Calculated properties

| crystal | space group | system | theory | remark | result |
|---|---|---|---|---|---|
| AgGa2LiS4 | I-42m | +1.2% biaxial strain parallel to (001) | SevenNet-l3i5 (machine-learned potential) | - | atomic volume 21.3 Å³ per atom |
| Al2CsRbS4 | C2 | -1% uniaxial strain parallel to [010] | MS0 | - | elastic strain energy 0.226 meV per atom; stress along the uniaxial loading direction (positive for tension) -0.195 GPa |
| Au4Cd2La5Y | I4mm | in the La5YAu4Zn2 lattice | DFT-LDA | - | density of states within about 0.4 eV of the Fermi energy 0.938 states/eV per atom |
| Ga2In2PSb3 | P3m1 | +1.6% uniaxial strain parallel to [0001] | GGA-PBEsol | without LO-TO splitting | top zone-centre optical mode 298 cm^-1 |